Computed values

| Crystal | Space group | Method | Volume [Å³ per atom] |
|---|---|---|---|
| Na2MnSnS4 | P2/m, #10 | r2SCAN | 20.2 |
| TiVTe | F-43m, #216 | PBE | 20.4 |